Calculated properties

| compound | symmetry | system | method | remark | result |
|---|---|---|---|---|---|
| amorphous InGaZnO4 | - | In atom (bonded to 4 O; to 5 O without the defect; 3.62 Å from the defect) at an O vacancy holding one H (charge -1; as H on metal; the missing O was bonded to 2 In and 1 Zn; nearest metals In at 1.9 Å, Zn at 2.2 Å, In at 2.2 Å, Ga at 3.3 Å and Ga at 3.6 Å) | HSE06 on r2SCAN geometries | such values missed their lab check, which had only other elements; a learned potential made the glass; it may ionize in a larger cell; metals trap two of the electrons, and in HSE06 such forms are almost never as stable as charge +1; includes a lasting rearrangement of the glass; the sign means little, as η is near 1 | ¹¹⁵In NQCC (C_Q) -199 MHz |
| heavily N-doped 4H-SiC (P6_3mc) with 2.08% substitution on the C sublattice (1.0×10²¹ cm⁻³) | - | neutral impurity under periodic boundary conditions, cubic-like (k) site surrounded by 4 Si, site-symmetry group 3m, cell held at the undoped r2SCAN lattice, without spin-orbit coupling | TASK on r2SCAN geometries | not checked against measurements; another form is close in energy, and other methods may prefer it | doping-induced shift of the lowest level of the split conduction band edge -0.309 eV; spectral weight of the lowest CBM-derived level 30 %; doping-induced energy shift of the second level from the bottom of the split CB edge manifold -0.018 eV; spectral weight (split conduction band edge, 2nd-lowest level) 66 % |
| aqueous conversion of [Ti(C3H6NO2)(OH)3(H2O)] (distorted octahedral, singlet, ligand bound by 1 amine N and 1 carboxyl O) to [Ti(C3H6NO2)(OH)3] (trigonal bipyramidal, singlet, ligand bound by 1 amine N and 1 carboxyl O) | - | balanced by liquid water; ligand, in any protonation state: L-alaninate | PBE0-D3(BJ)/SMD//B3LYP-D4 with no outer waters | not checked against measurements | standard free energy change ΔG° at 25 °C 1.4 kJ/mol |
| amorphous MoO3 with 4.1 OH/nm² (model of the native oxide on Mo) | - | reaction O-H* + MoCl5 → O-MoCl4* + HCl at a full inhibitor layer of 3-hexyne (bound by hexyne + H* → C6H11*; 2.7 per nm²), less one molecule per cell,, 1.46 nm² surface unit cell | rev-vdW-DF2//r2SCAN+rVV10 | not checked against measurements; one patch of a glass that a learned potential made | ΔE_rxn (separated reactants → separated products) 0.23 eV |
| interfacial In in the Cu(111)/SiO2(0001) coincidence interface (crystalline SiO2, α-quartz structure, O-terminated) | - | substitutional solute on the Cu sublattice at 1.4 Å from the interfacial plane, 0.66 nm² per solute, 4:1 supercell matching, rotation 0°, in-plane strain in SiO2 of 2.8% and 2.8% | DFT (r2SCAN) | not checked against measurements; an idealized interface, with no sites tried inside the SiO2 | segregation energy ΔE_seg from a bulk Cu substitutional site (negative if bound) -0.17 eV |
| SiO2 (amorphous, densified) | - | one HCl molecule | PBE0-D3(BJ) on r2SCAN+rVV10 geometries | not checked against measurements; the glass is a bond-switching model; for the intact gas, which may also react with the glass; in some cells the top is approximate, as no saddle converged | gas permeation barrier, taken as the maximum insertion energy along the easiest path through the glass with respect to the free gas (median of 5 supercells) 2.23 eV; migration barrier from the lowest-energy site to the highest saddle point on the most favorable path through the glass, median across 5 simulation cells 2.21 eV |
| the gas-phase dissociative electron attachment e⁻ + Mg(OH)(OtBu) → Mg(OtBu) + OH⁻ | - | - | ωB97M-V//ωB97X-D3(BJ) | not checked against measurements | 0 K thermochemical limit for the reaction 2.98 eV |
| gaseous WOCl2⁻ | - | doublet, anion of: dichlorooxotungsten | ωB97X-D3(BJ) | - | d(W–O) 1.689 angstrom; center–ligand internuclear distance R(W–Cl) 2.326 angstrom; angle Cl-W-Cl 127 degrees; angle between the W–Cl and W–O bonds 117 degrees |
| aqueous conversion of [Ti(C4H3O5)(OH)(H2O)2] (distorted octahedral, singlet, ligand bound by 1 alcohol O and 2 carboxyl O) to [Ti(C4H4O5)(OH)2(H2O)] (trigonal bipyramidal, singlet, ligand bound by 1 alcohol O and 1 carboxyl O, protonated at carboxyl O) | - | balanced by liquid water; ligand, in any protonation state: L-malate | ωB97M-V/SMD//B3LYP-D4 with no outer waters | not checked against measurements | standard free energy change ΔG° at 25 °C 11.4 kJ/mol |
| a 3-layer stack of BN in Ab Ca Ab stacking | - | sites lettered from the bottom, anions in capitals | DFT (LDA) | not checked against measurements | vdW gap d_vdW between layers 1 and 2 from the bottom (atomic plane to atomic plane) 3.224 angstrom; vdW gap d_vdW between layers 2 and 3 from the bottom (atomic plane to atomic plane) 3.224 angstrom |
| substitutional defect Cl_O in an unsupported SnO sheet one monolayer thick | - | - | hybrid DFT (HSE06) | the same atoms are lower as another defect; a lower bound, as the guest's own compounds aren't counted; not checked against measurements | energy of formation when neutral, tin-rich, taking chlorine from Cl2 gas 0.37 eV; energy of formation when neutral, oxygen-rich, taking chlorine from Cl2 gas 2.72 eV |
| Sc-site P at the commensurate Al3Sc(111)/TiN(111) heterointerface, Ti-terminated on the TiN side | - | 1 solute per 0.87 nm², 1:4 surface unit cell match, twist angle 0°, TiN strain -3.4% and -3.4% | DFT (PBEsol) | not checked against measurements; an idealized interface, with no sites tried inside the TiN | lowest segregation energy, referenced to a substitutional site in bulk Al3Sc (negative values favour segregation) -2.06 eV |
| CH4 adsorbed on hydroxylated monoclinic ZrO2(-111), with 4.5 bridging OH per nm² | - | coverage 0.75 per nm², intact | HSE06-D3//r2SCAN+rVV10 | not checked against measurements | ΔE_ads (negative means binding) -0.31 eV |
| monoclinic (P21/c) ZrO2 with Te on 6.25% of the cation sites | - | stress-free, one quasi-random Zr30Te2O64 cell | DFT (LDA) | - | average clamped static dielectric constant 20.7; lowest principal clamped static permittivity ε^S 17.4; intermediate principal low-frequency dielectric constant at constant strain, ionic plus electronic 22.0; highest principal static relative permittivity at constant strain 22.8 |
| AlN | No. 186 | (11-20) IDB*, image separation of 30 Å | DFT (r2SCAN) | not checked against measurements | calculated band gap reduction 0.103 eV; valence band edge shift with respect to the perfect crystal 0.095 eV; conduction band offset relative to the perfect crystal (positive upward) -0.008 eV |
| the aqueous equilibrium [Cd(H2O)7]²⁺ + C3H3N2⁻ ⇌ [Cd(C3H3N2)(H2O)5]⁺ + 2 H2O | - | ligand, in any protonation state: pyrazole | ωB97M-V/SMD//B3LYP-D4 with 12 explicit outer waters | this method missed its lab check; the method's mean absolute error on like measurements is 1.8 log units | common logarithm of the equilibrium binding constant at 25 °C 6.7; standard reaction Gibbs energy at 25 °C -38.4 kJ/mol |
| AlMe2Cl adsorbed on amorphous Si3N4 with 4.3 NH2 and 4.3 NH per nm² | - | intact molecule, surface coverage 0.86 nm^-2 | rev-vdW-DF2//r2SCAN+rVV10 | not checked against measurements; one small patch, and a learned potential made the glass; the surface is metastable, as it has a lower form | adsorption energy with respect to 1/2 (AlMe2Cl)2(g) -1.17 eV |
| (0001) face of ruthenium with 25% of its hcp hollows filled by oxygen in a 2×2 superstructure | - | O atom (bonded to 2 H, and to Ru of the surface) of intact adsorbed H2O, surface concentration Γ = 0.99 nm⁻² | r2SCAN ΔSCF on r2SCAN+rVV10 geometries | - | binding energy Eb of the oxygen 1s level with respect to the Fermi energy after calibration to one experimental line 533.67 eV |
| [Sn(C2H6O7P2)(OH)2(H2O)2](aq) | - | octahedral, singlet, ligand bound by 2 phosphoryl O, protonated at alcohol O and phosphoryl O ×2; ligand, in any protonation state: 1-hydroxyethane-1,1-diphosphonate | ωB97M-V/SMD//B3LYP-D4 with 12 explicit outer waters | - | total intrinsic atomic orbital (IAO) charge on the outer waters 0.20 e |
| Al(CH3)Cl adsorbed on Al-terminated θ-CuAl2(001) | - | - | optB88-vdW//rev-vdW-DF2 | the same calculation in rev-vdW-DF2 missed its lab check | formation energy (reference phases: Al(s), CH4(g), HCl(g), H2(g)) -1.72 eV |
| formation of the ZrF3⁻ product ion from gas-phase ZrF3(NH2)⁻ by NH2 loss | - | - | ωB97M-V//ωB97X-D3(BJ) | not checked against measurements | reaction energy for dissociation at 0 K 3.57 eV |
| H-covered Si(001)-2×1 with rebonded SB steps | - | reaction H* + H* → H2(g) (recombinative desorption) at two neighbouring rebonded atoms at a step's foot (Si-H and Si-H), 4.73 nm² cell | ωB97M-V//r2SCAN+rVV10 | r2SCAN+rVV10 missed its lab check on barriers | barrier height 2.82 eV; backward barrier from the adsorbed products 0.17 eV; overall energy barrier including desorption (largest rise from any state to a later one) 2.82 eV |
| amorphous ternary oxide containing indium and zinc in a mole ratio of 2 to 1 | - | Zn atom (bonded to 4 O at 1.95 to 2.01 Å), sample 1, generated by quenching, no defect introduced | r2SCAN with semicore states | such values missed their lab check; a learned potential made the glass | ⁶⁷Zn quadrupolar coupling constant C_Q 14.0 MHz |
| clean (111) surface of copper | - | reaction C2H5* + H2 → C2H6 + H* at a full inhibitor layer of iodoethane (bound by EtI → C2H5* + I*; 2.7 per nm²), 1.48 nm² surface unit cell | optB88-vdW//r2SCAN+rVV10 | r2SCAN+rVV10 missed its lab check on layers' densities and losses | ETS − EIS, with the adsorbed state as initial state (IS) 0.85 eV; ETS relative to the separated reactants 0.78 eV; maximum barrier from a local minimum on the reaction path 0.61 eV; ΔE_rxn (separated reactants → adsorbed products) -1.32 eV; ΔE_rxn (separated reactants → separated products) -0.91 eV; energy required to desorb the gaseous product 0.40 eV |
| benzotriazole adsorbed on Co(0001), with a full layer of H in fcc hollows | - | coverage 1.19 per nm², intact | r2SCAN+rVV10 | - | substrate deformation energy E_def,sub 0.00 eV; distortion energy of the adsorbate, E_dist,ads 0.00 eV; interaction energy of the deformed adsorbate and surface -0.71 eV; adsorption energy contribution from nonlocal vdW correlation -0.52 eV |
| AsGaIn≡As• centre near the interface of Al2O3 on As-terminated In0.5Ga0.5As(001) | - | 1.3 Å into the In0.5Ga0.5As from interface 1, the upper As-terminated (001) face of In0.5Ga0.5As against Al2O3, total charge 0, reaction: As• + H2 → As-H + H | hybrid DFT (HSE06) | one path at one site in one model; the dangling bond's spin starts on another atom; the released atom ends up bonded, not free; the reactants have a lower arrangement; not checked against measurements | ΔE‡ (forward) 1.02 eV |
| single Br_Mo defect on a site 2.3 Å under the stepped (321) surface of Mo | - | - | rev-vdW-DF2 | this method missed its lab check on pure metals | substitutional formation energy E_f (μ_Br from gaseous HBr minus 1/2 H2, μ_Mo from bulk solid Mo) 3.65 eV; segregation energy relative to the equivalent site 4.0 Å below the surface (negative if this site is favored) 0.18 eV |
| gas-phase ligand exchange Ir(MeCp)(chd) + Al(CH3)3 → Ir(CH3)(chd) + Al(MeCp)(CH3)2 | - | chd: 1,3-cyclohexadiene | PW6B95-D3(BJ)//ωB97X-D3(BJ) | not checked against measurements | ΔHTS (298 K, singlet, step 1 of 2, vs. separated reactants) 73.3 kJ/mol |
| monoclinic HfO2 | - | Va_Hf–H_i center, charge -1, at a 3-fold site of O, C1 symmetry, local vibrational mode: the highest of 3, mainly a stretch of O-H | PBEsol at r2SCAN's lattice | the structure may be metastable in r2SCAN; the structure changed as it relaxed | harm. freq. 3474 cm^-1 |
| (001)-stacked superlattice of perovskite-structured SrTiO3 and CaTiO3 | - | 1 and 1 cation planes in turn, stress-free, space group Pmc21, pseudocubic axes a ≤ b | DFT (PBEsol) | the same calculation in r2SCAN+rVV10 missed its lab check; the cell is polar, so this may be a frozen ferroelectric's response; omits the quantum motion that keeps real SrTiO3 non-polar | soft-mode frequency ωs in the a direction 100 cm^-1; b-axis soft-mode frequency 100 cm^-1; frequency of the c-polarised soft phonon 66 cm^-1; fraction of the a-axis ionic permittivity due to the soft mode 0.37; b-axis soft-mode contribution normalized to the b-axis ionic dielectric constant 0.37; relative weight of the soft mode in the phonon part of the permittivity (E ∥ c) 0.93 |
| an O vacancy with added N near the interface of amorphous Al2O3 on amorphous InGaZn4O7 | - | 1.9 Å into the amorphous Al2O3 from interface 1 | DFT (r2SCAN) | one site in one model; a lower structure may be missing; includes a wider rearrangement of the stack; its depth differs with its charge; not checked against measurements | energy required to remove the N atom to a free neutral atom at fixed defect charge +2 0.82 eV |
| the reaction Ir(cod)Cp(g) + 1/4 CH3OH(g) → Ir(s) + cod(g) + CpH(g) + 1/4 CO(g) | - | cod: 1,5-cyclooctadiene | optB88-vdW//rev-vdW-DF2 | this method missed its lab check, putting depositions too far uphill | reaction energy (electronic) 0.14 eV; free energy change of the reaction at 200 °C, 1 bar of each gas -0.84 eV; free energy change of the reaction at 300 °C, 1 bar of each gas -1.04 eV; free energy change of the reaction at 400 °C, 1 bar of each gas -1.23 eV |